Compound	Space group	Theory	Remark	Excess enthalpy over a mechanical mixture of Cc CdZn2Te3 and Cc CdMg2Te3 [meV atom⁻¹]
Cd2Mg3ZnTe6	P1	DFT-HSE06	doubtful: it includes the strain energy of another functional's geometry	3.502